Crystal & Space group & System & Method & Result \\
\hline
Cd5ZnTe6 & P31m & (10-10) surface, 20.4 Å film & HSEsol & ionization potential 5.73 eV \\
Cd$_{2}$PbSTe$_{2}$ & P3m1, no. 156 & - & DFT (r2SCAN) & theoretical widest gap near the Fermi level 1.213 eV; theoretical gap between filled and empty levels 1.213 eV \\
V2Nb3Ta2C7 & R3m & N substituting for C (site 5 of 7), 14.3% N & DFT (PBEsol) & density of states within about 0.4 eV of the Fermi level 0.450 states/eV per atom \\
Na$_{2}$RbSe$_{4}$Ta & I-42m, no. 121 & (100) facet, 7.5 Å thin film & DFT (PBEsol) & ionization potential 5.82 eV \\
ordered AlP$_{0.2}$Sb$_{0.8}$ & Imm2, no. 44 & neutral point defect Sb$_{\mathrm{P}}$, 70-atom supercell & HISS+SOC & theoretical widest gap near the Fermi level 1.533 eV; theoretical gap between filled and empty levels 1.533 eV \\
Pd6TeS5 & R32 & - & DFT (PBEsol) & energy of formation -0.26 eV per atom \\
B$_{2}$CaCo$_{2}$N & I4/mmm, no. 139 & (100) facet, 3.4 Å thin film & DFT (r2SCAN) & surface energy 2.05 J/m² \\
Ta4VS8 & Cm & - & DFT (r2SCAN) & density 7.087 g/cm³; mean distance to the nearest neighbour 2.433 Å; lattice constant a 11.52 Å; lattice constant b 6.989 Å; lattice constant c 8.213 Å; β of the conventional cell 133.0 ° \\
F$_{4}$IrO$_{2}$Rb$_{2}$ & C2/m, no. 12 & (110) facet, 20.7 Å thin film & DFT (PBEsol) & surface energy 0.19 J/m² \\
C11b AlCr$_{2}$ & - & point defect Zr$_{\mathrm{Al}}$, on 1 of 9 sublattice sites & rSCAN & density of states within about 0.4 eV of the Fermi level 0.732 states/eV per atom \\
Ga2Al3PAs4 & Imm2 & (100) surface, 8.0 Å film & DFT (r2SCAN) & surface energy 0.82 J/m² \\
ordered In$_{0.4}$Al$_{0.6}$P$_{0.6}$As$_{0.4}$ & Cm, no. 8 & - & DFT (r2SCAN) & lattice constant a 13.36 Å; lattice constant b 4.044 Å; lattice constant c 9.928 Å; β of the conventional cell 119.3 ° \\
Rb2PdF3Cl & Amm2 & (110) surface, 3.5 Å film & vdW-DF3-opt1 & theoretical band gap 2.08 eV \\
Co$_{4}$Pd$_{3}$ & P3m1, no. 156 & point defect Cd$_{\mathrm{Pd}}$ (site 1 of 6), with 5.56% cadmium & DFT (r2SCAN) & density of states within about 0.4 eV of the Fermi level 0.832 states/eV per atom; spin polarisation near the Fermi level -66.93 %; net spin moment of the cell 50.99 μB; largest spin moment on one atom 2.168 μB \\
NiO$_{2}$Te & R-3m, no. 166 & neutral point defect Te$_{\mathrm{Ni}}$, 32-atom supercell & DFT (r2SCAN) & mean outward shift of the defect site's first shell of neighbours -0.011 Å; largest shift of a host atom 0.154 Å \\
Au$_{5}$GaSn$_{4}$ & P1, no. 1 & neutral point defect Sn$_{\mathrm{Au}}$ (site 5 of 5), 30-atom supercell & DFT (r2SCAN) & density of states within about 0.4 eV of the Fermi level 0.376 states/eV per atom \\